Calculated properties

monoclinic La<sub>6</sub>ThO<sub>10</sub>(O<sub>2</sub>) [C2/m, #12] | HSE | calculated band gap: 5.30 eV
LiZr2Te3 [P63/mmc], (0001) surface | r2SCAN+rVV10 | surface energy: 0.56 J/m²
tetragonal La<sub>3</sub>Ni<sub>4</sub>Si<sub>4</sub> [I4/mmm, #139] | r2SCAN+rVV10 | density: 6.39 g/cm³ | energy above competing phases: 29 meV/atom | cohesive energy: 5.43 eV/atom | states at Fermi level: 0.77 per eV per atom
AgZnF3 [Pm-3m] | HSE | calculated band gap: 3.79 eV
rhombohedral TbAlCH [R-3m, #166] | r²SCAN (remark: 4f moments left out) | magnetic moment: 0.00 μB per atom
hexagonal Rh<sub>6</sub>AuGe<sub>3</sub>As [P-6m2, #187] | r²SCAN | magnetic moment: 0.00 μB per atom
tetragonal Ru<sub>2</sub>GaGe(102) slab [P4/mmm, #123] | RPBE | adsorption energy of H by RPBE: -0.19 eV | adsorption energy of CH3 by RPBE: 0.93 eV | adsorption energy of H less that of CH3 by RPBE: -1.12 eV
rhombohedral barium phosphide (Ba<sub>3</sub>P<sub>2</sub>) [R-3c, #167] | r2SCAN+rVV10 | magnetic moment: 0.00 μB per atom